| Formula | Case | Method | Remark | Initial-state O 1s binding energy relative to the average for oxygen in the defect-free film [eV] | Initial-state oxygen 1s core-electron binding energy minus that of the same atom without the defect [eV] |
|---|---|---|---|---|---|
| a-In–Ga–Zn–O with cation ratio In:Ga:Zn = 10:1:1 | O atom (bonded to 2 In and 1 Ga; 2.74 Å from the defect) at an O vacancy with one H 2.1 Å away (charge -1; as H on metal; the missing O was bonded to 3 In and 1 Zn; the metals nearest to the vacant site are In at 1.6 Å, In at 1.8 Å, Zn at 2.4 Å, In at 2.8 Å and In at 3.5 Å) | DFT (r2SCAN) | not checked against measurements; a learned potential made the glass; it may ionize in a larger cell; metals trap two of the electrons, and in HSE06 such forms are almost never as stable as charge +1; without the cell's charged background, about 0.2 eV higher per unit of positive charge; with the core hole its sign may differ | -0.03 | 0.10 |
| amorphous indium zinc oxide with an atomic In:Zn ratio of 1:1 | O atom (neighbours Zn at 1.90 Å (which has 4 O), Zn at 1.97 Å (4 O), Zn at 2.01 Å (4 O), In at 2.07 Å (5 O); 2.3 Å from the defect) at an O vacancy (charge +2; the missing O was bonded to 2 In and 2 Zn; nearest metals In at 2.2 Å, Zn at 2.3 Å, Zn at 2.5 Å, In at 2.7 Å and Zn at 2.9 Å) | DFT (r2SCAN) | not checked against measurements; a learned potential made the glass; includes a lasting rearrangement of the glass; without the cell's charged background, about 0.2 eV higher per unit of positive charge; with the core hole its sign may differ | 0.26 | 0.35 |
| amorphous Ga-Zn oxide (Ga:Zn = 1:1) | O atom (bonded to 2 Ga and 1 Zn; 3.07 Å from the defect) at interstitial H (charge -1; as H on metal; nearest metals Zn at 1.6 Å, Ga at 1.8 Å, Zn at 2.4 Å, Ga at 3.0 Å and Zn at 3.1 Å) | DFT (r2SCAN) | not checked against measurements; a learned potential made the glass; usually not the lowest form at this charge; without the cell's charged background, about 0.2 eV higher per unit of positive charge; with the core hole its sign may differ | -0.60 | -0.14 |
| amorphous indium zinc oxide with an atomic In:Zn ratio of 2:1 | O atom (bonded to 3 In and 1 Zn; 3.03 Å from the defect) at interstitial H (charge +1; as a hydroxyl; nearest metals Zn at 2.4 Å, Zn at 2.6 Å, In at 2.7 Å, In at 2.9 Å and In at 2.9 Å) | DFT (r2SCAN) | not checked against measurements; a learned potential made the glass; without the cell's charged background, about 0.2 eV higher per unit of positive charge; with the core hole its sign may differ | 0.04 | 0.17 |
| amorphous gallium zinc oxide with an atomic Ga:Zn ratio of 1:5 | O atom (bonded to 1 Ga and 3 Zn; 2.43 Å from the defect) at an O vacancy holding one H (charge -1; as H on metal; the missing O was bonded to 1 Ga and 3 Zn; nearest metals Ga at 1.6 Å, Zn at 1.7 Å, Zn at 2.1 Å, Zn at 2.2 Å and Zn at 3.0 Å) | DFT (r2SCAN) | not checked against measurements; a learned potential made the glass; it may ionize in a larger cell; metals trap two of the electrons, and in HSE06 such forms are almost never as stable as charge +1; without the cell's charged background, about 0.2 eV higher per unit of positive charge; with the core hole its sign may differ | 0.26 | -0.26 |
| amorphous In-Ga oxide (In:Ga = 1:5) | O atom (bonded to 3 Ga; 2.89 Å from the defect) at an O vacancy holding one H (charge +1; as H on metal; the missing O was bonded to 3 Ga; nearest metals Ga at 1.7 Å, Ga at 2.1 Å, Ga at 2.2 Å, Ga at 3.4 Å and Ga at 3.6 Å) | DFT (r2SCAN) | not checked against measurements; a learned potential made the glass; the structure isn't a minimum in HSE06; without the cell's charged background, about 0.2 eV higher per unit of positive charge; with the core hole its sign may differ | 0.29 | 0.14 |
| amorphous indium gallium oxide with an atomic In:Ga ratio of 2:1 | O atom (bonded to 4 In; 2.62 Å from the defect) at interstitial H (charge -1; as a hydroxyl; nearest metals In at 2.5 Å, In at 2.7 Å, In at 2.7 Å, In at 2.7 Å and In at 2.8 Å) | DFT (r2SCAN) | not checked against measurements; a learned potential made the glass; metals trap two of the electrons, and in HSE06 such forms are almost never as stable as charge +1; includes a lasting rearrangement of the glass; without the cell's charged background, about 0.2 eV higher per unit of positive charge; with the core hole its sign may differ | -0.09 | -0.22 |
| a-In–Ga–Zn–O with cation ratio In:Ga:Zn = 1:4:1 | O atom (bonded to 1 Ga and 2 Zn; 2.66 Å from the defect) at an O vacancy holding one H (charge -1; as H on metal; the missing O was bonded to 2 Ga and 1 Zn; nearest metals Ga at 1.5 Å, Ga at 1.5 Å, Zn at 2.1 Å, Zn at 3.5 Å and Zn at 3.6 Å) | DFT (r2SCAN) | not checked against measurements; a learned potential made the glass; metals trap two of the electrons, and in HSE06 such forms are almost never as stable as charge +1; without the cell's charged background, about 0.2 eV higher per unit of positive charge; with the core hole its sign may differ | -0.77 | -0.12 |
| amorphous InGaZnO4 (cooled at 3 K/ps) | O atom (bonded to 1 In, 2 Ga and 1 Zn; 3.79 Å from the defect) at an O vacancy with one H 3.4 Å away (charge -1; as H on metal; the missing O was bonded to 2 Ga and 2 Zn; the metals nearest to the vacant site are Zn at 1.3 Å, Zn at 1.6 Å, Ga at 2.3 Å, In at 2.8 Å and Ga at 3.2 Å) | DFT (r2SCAN) | not checked against measurements; a learned potential made the glass; it may ionize in a larger cell; metals trap two of the electrons, and in HSE06 such forms are almost never as stable as charge +1; without the cell's charged background, about 0.2 eV higher per unit of positive charge; with the core hole its sign may differ | 0.37 | 0.03 |
| amorphous indium zinc oxide with an atomic In:Zn ratio of 1:3 | O atom (bonded to 5 Zn; to 4 Zn without the defect; 3.18 Å from the defect) at interstitial H (charge -1; as H on metal; nearest metals Zn at 1.6 Å, In at 1.9 Å, Zn at 2.7 Å, Zn at 3.0 Å and Zn at 3.1 Å) | DFT (r2SCAN) | not checked against measurements; a learned potential made the glass; usually not the lowest form at this charge; without the cell's charged background, about 0.2 eV higher per unit of positive charge; with the core hole its sign may differ | 0.30 | 0.35 |
| a-In–Ga–Zn–O with cation ratio In:Ga:Zn = 2:3:1 | O atom (bonded to 2 In and 1 Ga; to 3 In and 1 Ga without the defect; 3.18 Å from the defect) at interstitial H (charge -1; as a hydroxyl; nearest metals In at 2.6 Å, In at 2.7 Å, In at 2.7 Å, In at 2.8 Å and In at 2.9 Å) | DFT (r2SCAN) | not checked against measurements; a learned potential made the glass; it may ionize in a larger cell; metals trap two of the electrons, and in HSE06 such forms are almost never as stable as charge +1; includes a lasting rearrangement of the glass; without the cell's charged background, about 0.2 eV higher per unit of positive charge; with the core hole its sign may differ | -0.48 | -0.60 |
| a-In–Ga–Zn–O with cation ratio In:Ga:Zn = 4:1:1 | O atom (bonded to 2 In, 1 Ga and 1 Zn; 2.99 Å from the defect) at an O vacancy holding one H (charge -1; as H on metal; the missing O was bonded to 1 In and 2 Ga; nearest metals Ga at 1.6 Å, In at 1.7 Å, Ga at 2.1 Å, In at 3.5 Å and In at 3.6 Å) | DFT (r2SCAN) | not checked against measurements; a learned potential made the glass; it may ionize in a larger cell; metals trap two of the electrons, and in HSE06 such forms are almost never as stable as charge +1; without the cell's charged background, about 0.2 eV higher per unit of positive charge; with the core hole its sign may differ | -0.24 | -0.13 |
| amorphous In-Ga-Zn oxide (In:Ga:Zn = 2:1:3) | O atom (bonded to 1 In and 2 Ga; 3.34 Å from the defect) at interstitial H (charge +1; as a hydroxyl; nearest metals Ga at 2.4 Å, Zn at 2.6 Å, Zn at 2.7 Å, In at 2.7 Å and Ga at 3.0 Å) | DFT (r2SCAN) | not checked against measurements; a learned potential made the glass; without the cell's charged background, about 0.2 eV higher per unit of positive charge; with the core hole its sign may differ | -0.54 | -0.16 |
| amorphous In-Ga-Zn oxide (In:Ga:Zn = 3:2:1) | O atom (bonded to 1 In, 1 Ga and 1 Zn; 2.04 Å from the defect) at interstitial H (charge +1; as a hydroxyl; nearest metals Zn at 2.3 Å, Ga at 2.4 Å, In at 2.6 Å, Ga at 3.0 Å and In at 3.0 Å) | DFT (r2SCAN) | not checked against measurements; a learned potential made the glass; without the cell's charged background, about 0.2 eV higher per unit of positive charge; with the core hole its sign may differ | -0.10 | 0.05 |
| amorphous indium zinc oxide with an atomic In:Zn ratio of 1:5 | O atom (of a hydroxyl; neighbours Zn at 2.01 Å (which has 4 O), Zn at 2.06 Å (4 O), In at 2.17 Å (5 O); H at 0.999 Å; 1.0 Å from the defect) at an O vacancy holding two H (charge +2; as one H on metal and a hydroxyl; the missing O was bonded to 4 Zn; nearest metals Zn at 1.9 Å, Zn at 2.0 Å, Zn at 2.2 Å, Zn at 2.4 Å and Zn at 2.7 Å) | DFT (r2SCAN) | not checked against measurements; a learned potential made the glass; without the cell's charged background, about 0.2 eV higher per unit of positive charge; with the core hole its sign may differ | 0.80 | 0.85 |
| a-In–Ga–Zn–O with cation ratio In:Ga:Zn = 5:1:3 | O atom (neighbours Zn at 1.92 Å (which has 4 O), In at 2.06 Å (5 O), In at 2.18 Å (5 O), In at 2.59 Å (4 O); 3.6 Å from the defect) at an O vacancy (charge 0; the missing O was bonded to 2 In, 1 Ga and 1 Zn; nearest metals In at 1.7 Å, In at 1.9 Å, Zn at 2.6 Å, Ga at 3.2 Å and Ga at 3.3 Å) | DFT (r2SCAN) | not checked against measurements; a learned potential made the glass; with the core hole its sign may differ | -0.24 | -0.50 |
| a-In–Ga–Zn–O with cation ratio In:Ga:Zn = 3:1:1 | O atom (bonded to 3 In and 1 Ga; 3.94 Å from the defect) at interstitial H (charge -1; as H on metal; nearest metals In at 1.8 Å, In at 2.0 Å, Ga at 3.2 Å, Zn at 3.3 Å and Ga at 3.5 Å) | DFT (r2SCAN) | not checked against measurements; a learned potential made the glass; usually not the lowest form at this charge; without the cell's charged background, about 0.2 eV higher per unit of positive charge; with the core hole its sign may differ | 0.49 | -0.03 |
| amorphous gallium zinc oxide with an atomic Ga:Zn ratio of 1:2 | O atom (bonded to 4 Zn; 2.89 Å from the defect) at an O vacancy (charge 0; the missing O was bonded to 1 Ga and 3 Zn; nearest metals Zn at 1.4 Å, Ga at 1.7 Å, Zn at 2.5 Å, Zn at 2.7 Å and Zn at 2.8 Å) | DFT (r2SCAN) | not checked against measurements; a learned potential made the glass; with the core hole its sign may differ | 0.07 | 0.45 |
| amorphous Ga2O3 | O atom (bonded to 3 Ga; to 4 Ga without the defect; 2.87 Å from the defect) at an O vacancy with one H 2.9 Å away (charge -1; as H on metal; the missing O was bonded to 3 Ga; the metals nearest to the vacant site are Ga at 1.3 Å, Ga at 1.6 Å, Ga at 2.6 Å, Ga at 3.5 Å and Ga at 3.5 Å) | DFT (r2SCAN) | not checked against measurements; a learned potential made the glass; metals trap two of the electrons; without the cell's charged background, about 0.2 eV higher per unit of positive charge; with the core hole its sign may differ | -0.17 | -0.71 |
| amorphous In-Ga-Zn oxide (In:Ga:Zn = 1:2:1) | O atom (bonded to 1 In, 1 Ga and 1 Zn; 3.74 Å from the defect) at interstitial H (charge +1; as a hydroxyl; nearest metals Ga at 2.4 Å, Zn at 2.6 Å, Ga at 2.7 Å, Ga at 3.3 Å and In at 3.4 Å) | DFT (r2SCAN) | not checked against measurements; a learned potential made the glass; without the cell's charged background, about 0.2 eV higher per unit of positive charge; with the core hole its sign may differ | -0.17 | 0.01 |
| amorphous gallium zinc oxide with an atomic Ga:Zn ratio of 2:1 | O atom (bonded to 2 Ga and 2 Zn; 2.42 Å from the defect) at interstitial H (charge -1; as H on metal; nearest metals Ga at 1.7 Å, Zn at 1.8 Å, Ga at 2.2 Å, Zn at 3.0 Å and Ga at 3.1 Å) | DFT (r2SCAN) | not checked against measurements; a learned potential made the glass; usually not the lowest form at this charge; without the cell's charged background, about 0.2 eV higher per unit of positive charge; with the core hole its sign may differ | -0.42 | -0.38 |
| a-In2O3 | O atom (bonded to 4 In; 2.85 Å from the defect) at interstitial H (charge -1; as H on metal; nearest metals In at 2.1 Å, In at 2.2 Å, In at 2.4 Å, In at 2.5 Å and In at 3.2 Å) | DFT (r2SCAN) | not checked against measurements; a learned potential made the glass; usually not the lowest form at this charge; includes a lasting rearrangement of the glass; without the cell's charged background, about 0.2 eV higher per unit of positive charge; with the core hole its sign may differ | -0.18 | 0.09 |
| a-In–Ga–Zn–O with cation ratio In:Ga:Zn = 3:1:2 | O atom (bonded to 2 In and 1 Ga; 3.22 Å from the defect) at an O vacancy holding two H (charge +2; as one H on metal and a hydroxyl; the missing O was bonded to 1 In and 2 Zn; nearest metals Zn at 1.9 Å, Zn at 2.0 Å, In at 2.1 Å, In at 3.3 Å and Ga at 3.4 Å) | DFT (r2SCAN) | not checked against measurements; a learned potential made the glass; without the cell's charged background, about 0.2 eV higher per unit of positive charge; with the core hole its sign may differ | 0.12 | 0.02 |
| amorphous indium zinc oxide with an atomic In:Zn ratio of 1:2 | O atom (bonded to 1 In and 3 Zn; 2.67 Å from the defect) at an O vacancy holding two H (charge 0; as two H on metals; the missing O was bonded to 1 In and 3 Zn; nearest metals Zn at 1.9 Å, Zn at 2.0 Å, In at 2.1 Å, Zn at 2.7 Å and Zn at 2.9 Å) | DFT (r2SCAN) | not checked against measurements; a learned potential made the glass; with the core hole its sign may differ | 0.53 | 0.25 |